Calculated properties

## Ti<sub>2</sub>SrBaO<sub>6</sub> (P4mm, No. 99)
PBE results
volume: 12.9 Å³ per atom

## IrMnB<sub>2</sub>P<sub>2</sub> (P1, No. 1), at 2 GPa
PBEsol results
remark: doubtful: the cells may differ in a second way, such as a distortion that only some of them made, so their differences needn't come from the stated change
volume: 11.2 Å³ per atom

## NaCs<sub>5</sub>Se<sub>3</sub> (P-62m, No. 189)
PET-MAD-S 1.6 (machine-learned potential) results
volume: 45.3 Å³ per atom

## FeNaSe<sub>2</sub> (C222<sub>1</sub>, No. 20)
PBEsol results
volume: 23.9 Å³ per atom

## ordered W<sub>0.5</sub>Mo<sub>0.5</sub>O<sub>2</sub> (P-6m2, No. 187), +1% uniaxial strain along [1-100]
PET-MAD-S 1.6+D3(BJ) (machine-learned potential) results
energy relative to the unstrained cell: 1.764 meV/atom
uniaxial stress, positive in tension: 4.592 GPa

## Ti8C5 (R-3m), +1.5% biaxial strain in the (0001) plane
GFN1-xTB (tight binding) results
energy relative to the unstrained cell: 5.861 meV/atom
mean in-plane stress, positive in tension: 4.988 GPa

## Bi2RuAlO6 (C2/m)
HSE06 results
remark: doubtful
largest spin moment on one atom: 0.830 μB

## Nb<sub>2</sub>TiHfSi<sub>4</sub> (Pmmm, No. 47)
rev-vdW-DF2 results
energy of formation: -0.39 eV per atom